First-principles data

| Formula | Space group | System | Method | Formation energy [eV] |
|---|---|---|---|---|
| HfK2PbSe4 | No. 10 | neutral Hf monovacancy, 32-atom simulation cell, with respect to the elemental phases | PBEsol | 6.16 |